Computed values

crystal & space group & theory & result \\
\hline
MgScHf & P3m1 & hybrid DFT (HSE06) & elastic constant C13 14.83 GPa; elastic constant C33 149.8 GPa; elastic constant C44 35.70 GPa; Hill-averaged Poisson ratio 0.216; polycrystalline longitudinal sound velocity 4.563 km s⁻¹; aggregate shear-wave velocity V_S 2.745 km s⁻¹ \\
ZrHfZn & I4mm & hybrid DFT (HSE06) & elastic constant C13 88.05 GPa; elastic constant C33 149.3 GPa; elastic constant C44 105.8 GPa; Hill-averaged Poisson ratio 0.256; polycrystalline longitudinal sound velocity 4.579 km s⁻¹; aggregate shear-wave velocity V_S 2.624 km s⁻¹ \\
Ba2HfS2Se2 & I4/mmm & rVV10+SOC & elastic constant C13 26.83 GPa; elastic constant C33 100.8 GPa; elastic constant C44 18.49 GPa; Hill-averaged Poisson ratio 0.283; polycrystalline longitudinal sound velocity 4.158 km s⁻¹; aggregate shear-wave velocity V_S 2.288 km s⁻¹ \\
HfGa2Al & I4/mmm & DFT (PBEsol) & elastic constant C13 59.06 GPa; elastic constant C33 205.9 GPa; elastic constant C44 85.16 GPa; Drude plasma energy ħω_p averaged over directions 5.143 eV; in-plane Drude plasma frequency 5.233 eV; c-axis Drude plasma frequency 4.957 eV \\
CaAu2Si & R-3m & DFT (PBEsol) & elastic constant C13 53.89 GPa; elastic constant C33 76.09 GPa; elastic constant C44 24.75 GPa; Drude plasma energy ħω_p averaged over directions 6.287 eV; in-plane Drude plasma frequency 7.424 eV; c-axis Drude plasma frequency 2.893 eV \\
Ti2NiAu & P4mm & HSEsol & elastic constant C13 147.4 GPa; elastic constant C33 228.4 GPa; elastic constant C44 103.4 GPa; Hill-averaged Poisson ratio 0.318; polycrystalline longitudinal sound velocity 5.188 km s⁻¹; aggregate shear-wave velocity V_S 2.679 km s⁻¹ \\
CsKPdC2 & P3m1 & vdW-DF-C09 & elastic constant C13 15.98 GPa; elastic constant C33 257.6 GPa; elastic constant C44 5.24 GPa; Hill-averaged Poisson ratio 0.347 \\
Ti3Co4Zn & R-3m & DFT (PBEsol) & elastic constant C13 126.2 GPa; elastic constant C33 307.7 GPa; elastic constant C44 63.07 GPa; max. atomic spin moment m_s 0.615 μ_B; Hill-averaged Poisson ratio 0.330; polycrystalline longitudinal sound velocity 6.139 km s⁻¹ \\
Zr2CO & P4/mmm & DFT (PBEsol) & elastic constant C13 88.28 GPa; elastic constant C33 545.0 GPa; elastic constant C44 106.2 GPa; Hill-averaged Poisson ratio 0.254; polycrystalline longitudinal sound velocity 7.692 km s⁻¹; aggregate shear-wave velocity V_S 4.420 km s⁻¹ \\
TiGe2O6 & P-31m & WC & elastic constant C13 154.6 GPa; elastic constant C33 321.5 GPa; elastic constant C44 171.8 GPa; Hill-averaged Poisson ratio 0.256; polycrystalline longitudinal sound velocity 8.755 km s⁻¹; aggregate shear-wave velocity V_S 5.016 km s⁻¹ \\
NaGaS2 & P-3m1 & DFT (PBEsol) & elastic constant C13 23.00 GPa; elastic constant C33 106.5 GPa; elastic constant C44 24.57 GPa; Hill-averaged Poisson ratio 0.275; polycrystalline longitudinal sound velocity 5.341 km s⁻¹; aggregate shear-wave velocity V_S 2.973 km s⁻¹ \\
Sr2CuZn & R3m & DFT (PBEsol) & elastic constant C13 11.41 GPa; elastic constant C33 27.58 GPa; elastic constant C44 6.71 GPa; Drude plasma energy ħω_p averaged over directions 4.191 eV; in-plane Drude plasma frequency 4.299 eV; c-axis Drude plasma frequency 3.965 eV \\
BaMnP & P4/nmm & DFT (PBEsol) & elastic constant C13 14.07 GPa; elastic constant C33 36.51 GPa; elastic constant C44 3.72 GPa; max. atomic spin moment m_s 1.522 μ_B; Hill-averaged Poisson ratio 0.300 \\
KCoS2 & R3m & DFT (PBEsol) & elastic constant C13 37.30 GPa; elastic constant C33 118.2 GPa; elastic constant C44 35.45 GPa; Hill-averaged Poisson ratio 0.259; polycrystalline longitudinal sound velocity 5.886 km s⁻¹; aggregate shear-wave velocity V_S 3.356 km s⁻¹ \\
La2CdCu & P4/mmm & DFT (PBEsol) & elastic constant C13 47.49 GPa; elastic constant C33 63.94 GPa; elastic constant C44 28.21 GPa; Drude plasma energy ħω_p averaged over directions 4.234 eV; in-plane Drude plasma frequency 4.245 eV; c-axis Drude plasma frequency 4.211 eV \\
Sc2S2Te & P-3m1 & DFT (PBEsol) & elastic constant C13 55.08 GPa; elastic constant C33 112.2 GPa; elastic constant C44 42.15 GPa; Hill-averaged Poisson ratio 0.354; polycrystalline longitudinal sound velocity 4.968 km s⁻¹; aggregate shear-wave velocity V_S 2.365 km s⁻¹ \\